H interstitial near the SiO2/GaN(1-100) interface, 2.9 Å deep in the amorphous SiO2 measured from interface #2, number of bonds: 1 to O for charge +1 e, 2 to Ga for charge -1 e; HSE06 hybrid DFT (remark: one site in one model; this method missed its lab check); one third of the trace of the 1H hyperfine tensor A, atom with the most spin, charge state 0: 1452.0 MHz
cubic boron arsenide in F-43m, cubic, Cr-on-B substitution (CrB), spin state with total moment 2 μB for defect charge +1 and 3 μB for defect charge 0; DD-r²SCAN (remark: may be a broken-symmetry spin state); ΔQ in the one-dimensional configuration coordinate diagram (+1/0): 2.66 amu^½ Å; maximum atomic displacement between charge states +1 and 0: 0.20 Å
gaseous Sc(SH), name: (sulfanyl)scandium; G0W0@ωB97X-D3(BJ)//ωB97X-D3(BJ) (remark: not checked against measurements; a ground state's spin is unsure; spin-contaminated); EB of occupied level 7 (numbered from the HOMO, degenerate levels grouped): 38.9 eV
amorphous Ga-Zn oxide (Ga:Zn = 1:2), O atom (bonded to 3 Ga; 2.93 Å from the defect) at an O vacancy holding one H (charge +1; as H on metal; the missing O was bonded to 2 Ga and 1 Zn; nearest metals Zn at 1.9 Å, Ga at 2.0 Å, Ga at 2.4 Å, Zn at 3.2 Å and Ga at 3.3 Å); r2SCAN meta-GGA (remark: not checked against measurements; a learned potential made the glass; without the cell's charged background, about 0.2 eV higher per unit of positive charge; with the core hole its sign may differ); initial-state ΔBE(O 1s) vs. the O mean in the defect-free film: 0.34 eV; O 1s binding energy shift without final-state effects, relative to the same atom in the absence of the defect: 0.18 eV
cubic SrTiO3 (Pm-3m) doped with H on 1.23% of the O sites (6.2×10²⁰ cm⁻³), periodically doped with neutral impurities, r2SCAN cell parameters from before doping, excluding SOC; TASK on r²SCAN geometries (remark: not checked against measurements); impurity scattering potential for electrons (rms matrix element times cell volume) at q = 0.54 Å⁻¹ and 0.04 eV from the conduction band edge: 7 eV Å³
bond cleavage in HCOOH* yielding HCOO* and H* on the (211) facet of Rh after preadsorption of 1.7 C5H4Et per nm², supercell area of 1.78 nm²; rev-vdW-DF2 (remark: this method missed its lab check on clean surfaces' barriers; the clean surface's cell may differ in width); ETS(covered) − ETS(clean), both relative to the gas phase: -0.12 eV
dicobalt silicide (Co2Si) in Pnma, orthorhombic, random distribution of cobalt vacancies, starting from ferromagnetic order, with defects on 9% of cobalt positions, or 6.2 out of 100 sites in the crystal; DFT (PBEsol); density: 7.47 g/cm³; volume change relative to the perfect crystal with the same number of lattice sites (uncertainty at least 0.5 percentage points): -2.2 %
copper dialuminide (CuAl2) in I4/mcm, tetragonal, C16-type, [100] tensile loading, transverse and shear stresses relaxed; r2SCAN meta-GGA; small-strain Young's modulus: 161 GPa
non-crystalline In–Ga–Zn oxide with [In]:[Ga]:[Zn] = 1:4:1, O atom (bonded to 2 In, 1 Ga and 1 Zn; to 2 In and 1 Ga without the defect; 2.66 Å from the defect) at interstitial H (charge -1; as H on metal; nearest metals In at 1.8 Å, In at 3.0 Å, Ga at 3.1 Å, Ga at 3.2 Å and Ga at 3.2 Å); LAK on r²SCAN geometries (remark: such values missed their lab check; a learned potential made the glass; usually not the lowest form at this charge; includes a lasting rearrangement of the glass); ¹⁷O QCC (C_Q): -2.33 MHz
(0001)-oriented SiC (4H polytype) with one OH bonded to each uppermost silicon atom, band of the bend of OH bonded to Hf and Si (2 modes per cell) at the reacting site after the step O-H* + HfCl4 → O-HfCl3* + HCl, 1.0 nm² surface cell; r²SCAN+rVV10 (remark: an idealized termination; the product may have lower forms); lowest harmonic frequency in the band: 1094 1/cm; harmonic wave number of the uppermost mode in the band: 1128 1/cm; vibrational wavenumber (harmonic, probing field normal to the surface): 1121 1/cm; harmonic wavenumber for an electric field parallel to the surface: 1113 1/cm
clean Ti(0001), O atom (in C4MoO4; bonded to C, and to 3 Ti of the surface; one of 3 alike) of reacted Mo(CO)6 (split into C4MoO4 (on Ti), C (on Ti), O (on Ti) and CO (on Ti)), coverage = 0.84/nm2; r²SCAN ΔSCF on r²SCAN+rVV10 geometries (remark: not checked against measurements; other products may be lower); O 1s XPS chemical shift (work function of the adsorbate-free surface added) from O bound to C in gas-phase molybdenum hexacarbonyl: -3.13 eV; initial-state part of the O 1s shift (relative to O bonded to C in gaseous hexacarbonylmolybdenum, after adding the adsorbate-free surface's work function): -0.30 eV; final-state (screening) part of the O 1s shift (relative to O bonded to C in gaseous hexacarbonylmolybdenum, after adding the adsorbate-free surface's work function): -2.83 eV
non-crystalline Ga-Zn oxide of metal composition Ga:Zn = 5:1, O atom (bonded to 3 Ga at 1.83 to 1.95 Å) (the 3rd highest in coupling of 3 such), quenched sample no. 4, free of defects; LAK on r²SCAN geometries (remark: such values missed their lab check; a learned potential made the glass); ¹⁷O QCC (C_Q): 3.70 MHz
amorphous-phase ZrSiO4, one H2 molecule, site of lowest insertion energy in one supercell, nearest atom of the unperturbed glass 2.52 Å from its center, tightest contact H–O 2.34 Å; rev-vdW-DF2 on r²SCAN+rVV10 geometries (remark: not checked against measurements; a learned potential made the glass); binding energy of the dissolved species in the host (free gas as zero, negative if bound): 0.00 eV
amorphous In-Zn oxide (In:Zn = 1:5), O atom (bonded to 4 Zn; 2.90 Å from the defect) at an O vacancy holding two H (charge +2; as one H on metal and a hydroxyl; the missing O was bonded to 4 Zn; nearest metals Zn at 1.9 Å, Zn at 2.0 Å, Zn at 2.2 Å, Zn at 2.4 Å and Zn at 2.7 Å); r2SCAN meta-GGA (remark: not checked against measurements; a learned potential made the glass; without the cell's charged background, about 0.2 eV higher per unit of positive charge; with the core hole its sign may differ); initial-state ΔBE(O 1s) vs. the O mean in the defect-free film: 0.40 eV; O 1s binding energy shift without final-state effects, relative to the same atom in the absence of the defect: -0.04 eV
monoclinic zirconia in P21/c, monoclinic, F-on-O substitution neighboring a Sr-on-Zr substitution (FO–SrZr), charge 0, spin 1/2, on the O site with 3 Zr at a mean 2.09 Å, about C1 symmetry, nucleus: Zr with 7 O at 2.05 to 2.25 Å, 3.12 Å from the atom with the most spin; DD-PBE0 on HSE06 geometries (remark: this charge is never the stable one; the isotropic part lacks core polarization); Zr-91 spin-dipolar hyperfine constant A_dip (A∥ = A_iso + 2A_dip): 0.15 MHz
α-cristobalite SiO2(101) surface with 4.9 single silanol groups per nm², C atom (in a molecule with no bond to the surface; bonded to N and 3 C; one of 2 alike) of intact adsorbed Mo(NtBu)2(NMe2)2, coverage = 0.61/nm2; r²SCAN ΔSCF on r²SCAN+rVV10 geometries (remark: its lab check passed, but had no case like this); C 1s binding energy (referenced to the vacuum level of the adsorbate-free surface, calibrated to one measured line): 291.53 eV
InP in F-43m, S on P's site at the In core of the Lomer edge dislocation, Burgers vector 1/2⟨110⟩, line along ⟨110⟩, glide plane (001), core structure: 5/7 ring, one defect per 16.7 Å of line; r2SCAN meta-GGA (remark: the crystal between the cell's cores is strongly sheared); dNN(S), bulk, q = +1: 2.65 Å; Löwdin partial charge of S in the bulk for the +1 charge state: -0.28 e
W at the coincidence interface of Cu(111) with Ru(0001), one solute atom per 0.72 nm², matched at 13:12 surface cells, rotated by 16.1°, Ru strained by -2.7% and -2.7%; r2SCAN meta-GGA (remark: not checked against measurements; an idealized interface, with no sites tried inside the Ru; the conductor would break within itself first); free-surface segregation energy of a solute from a substitutional site in bulk Cu to the Cu fracture surface (negative if bound): -0.20 eV
otherwise H-covered AlN(0001), reaction H2(g) + C2H5* → H* + C2H6(g) (exchange with a surface group; the molecule's H atom bonds to the surface group's C atom, and the rest of the molecule stays on the surface) at a surface Al atom, H on three top atoms in four, a neighbouring Al bears H, 1.00 nm² cell; r²SCAN+rVV10; transition-state interatomic distance of the H–C bond made in the reaction: 1.71 Å; TS bond length of the H–H bond that is cleaved: 0.90 Å; lower-bound estimate of the transition structure's imaginary frequency: 556 1/cm
anatase TiO2:In,W (2 In and 1 W at Ti sites, 16-formula-unit cell), most favorable arrangement found, C2 symmetry, no external stress; r²SCAN+rVV10 (remark: not checked against measurements); maximum atomic displacement of O relative to its ideal position: 0.17 Å
gaseous SiMe(OSiH3), name: methyl(siloxo)silicon; binary-encounter-Bethe (BEB) theory on G0W0 levels//ωB97X-D3(BJ) (remark: not checked against measurements); electron-impact TICS at 70 eV: 12.5 Å²; electron-impact TICS at 100 eV: 11.9 Å²; electron-impact TICS at 200 eV: 9.21 Å²; electron-impact TICS at 500 eV: 5.29 Å²; electron-impact TICS at 1000 eV: 3.17 Å²
clean W(110), W atom (in F4W; bonded to 4 F, and to W of the surface) of the adsorbed product of the step WF5* → WF4* + F* (earlier: WF6 dissociates at its bond to F), coverage = 0.88/nm2; RPBE ΔSCF on r²SCAN+rVV10 geometries (remark: not checked against measurements; the product may have lower forms; less sure for a transition metal in a compound); shift in W 4f7/2 core ionisation energy (binding energy plus adsorbate-free surface work function) relative to tungsten attached to 6 F in WF6 gas: -7.68 eV
Zn diffusion along the coincidence interface of Cu(001) with TiN(001), 13:9 coincidence cell, rotation angle 33.7°, TiN strained by 1.5% and 1.5%; RPBE (remark: the same calculation in r2SCAN missed its lab check; an idealized interface); ΔE for moving the solute from its most stable bulk Cu site to the segregation site (negative = downhill): -0.10 eV
non-crystalline In–Ga–Zn oxide with [In]:[Ga]:[Zn] = 1:3:2, Ga atom (bonded to 4 O at 1.86 to 1.94 Å), quenched sample no. 6, free of defects; LAK on r²SCAN geometries (remark: such values missed their lab check; a learned potential made the glass); ⁷¹Ga C_Q: 25.8 MHz